[PBE] diamond cubic Si (space group Fd-3m), (110) surface, 13.6 Å film, hydrogen-capped: distance between the film's outermost nuclei other than H = 11.55 Å, shortest distance between two atoms other than H = 2.353 Å
[PBE+D3(BJ)] monoclinic ordered SnS0.6Se1.4 (space group Cm), atomically thin sheet, 2L (remark: doubtful): mean electron mass = 0.34 m_e
[PBE] cubic ordered Ga0.25In0.75N (space group P-43m), magnesium atom occupying a gallium lattice site, 1/4 substitution: lattice constant a = 4.929 Å, mean distance from the doped site to its 4 nearest neighbours = 2.115 Å, change in volume per atom = 0.752 %
[r2SCAN] C40 niobium disilicide, (0001) surface, d_slab = 8.8 Å: density of states within about 0.2 eV of the Fermi level = 0.737 states/eV per atom
[PBEsol] rock salt potassium fluoride, (001) surface, d_slab = 16.0 Å: mean distance to the nearest neighbour = 2.634 Å, distance between the film's outermost nuclei = 13.28 Å, shortest distance between two atoms = 2.622 Å
[SevenNet-0 (machine-learned potential)] B20 NiSi (space group P213), (110) surface, 9.6 Å film: surface energy = 0.7 J/m2
[PBE] monoclinic Ni4WHf (space group C2/m), (100) surface, d_slab = 15.6 Å (remark: doubtful: it includes the strain energy of another functional's geometry): surface energy = 2.6 J/m2
[PET-OMat-S+D3(BJ) (machine-learned potential)] InGa5Se4S2 (space group Cm): bulk modulus = 31 GPa
[HSE06@PBE] monoclinic Bi2YSbS6 (space group Cm), atomically thin sheet, 1-layer-thick film (remark: doubtful): electron affinity = 4.6 eV
[PBEsol] cubic nickel diphosphide, (001) surface, d_slab = 13.5 Å: surface energy = 1.2 J/m2
[PBE] rock salt cesium iodide, (001) surface, d_slab = 3.8 Å: electron affinity = 1.5 eV; vs measured: CsI (Pm-3m): electron affinity = 0.1 eV
[PBEsol] ZnSe2O5 (space group Pbcn), N substituting for O (site 1 of 3), 1 in 20: substitution energy = 4.0 eV